| crystal | space group | system | method | result |
|---|---|---|---|---|
| RbCl2F | P4/mmm | +0.5% uniaxial strain along [100] | r²SCAN | E_strain 0.053 meV atom⁻¹; uniaxial stress σ (positive in tension) 0.125 GPa |
| calcium titanate-type magnesium aluminate | - | uniaxial strain ε = +0.5% along [001] | MACE-MPA-0 (machine-learned potential) | E_strain 0.232 meV atom⁻¹; uniaxial stress σ (positive in tension) 1.692 GPa |
| InAlP2 | P-4m2 | (001)-plane biaxial strain: +3% | GFN1-xTB (tight binding) | E_strain 10.58 meV atom⁻¹; average in-plane stress (σ_xx + σ_yy)/2 (tensile > 0) 2.315 GPa |
| K2NiF4-type barium orthostannate | - | (001)-plane biaxial strain: +0.8% | r²SCAN | E_strain 1.295 meV atom⁻¹; average in-plane stress (σ_xx + σ_yy)/2 (tensile > 0) 1.545 GPa |
| Rb4SSe | P4/mmm | (001)-plane biaxial strain: -0.5% | vdW-DF-cx | E_strain 0.248 meV atom⁻¹; average in-plane stress (σ_xx + σ_yy)/2 (tensile > 0) -0.202 GPa |
| NaSr2AcTe2Se2 | P2/m | +3% [010] uniaxial strain, lateral dimensions fixed | GGA-PBEsol | E_strain 6.400 meV atom⁻¹; uniaxial stress σ (positive in tension) 2.040 GPa |
| Ca3SiO | Imma | uniaxial strain ε = -3.6% along [010] | BEEF-vdW | E_strain 10.25 meV atom⁻¹; uniaxial stress σ (positive in tension) -4.297 GPa |
| GaAl3As3Sb | P3m1 | -1.2% biaxial strain in the (0001) plane | MS2 | E_strain 3.606 meV atom⁻¹; average in-plane stress (σ_xx + σ_yy)/2 (tensile > 0) -1.964 GPa |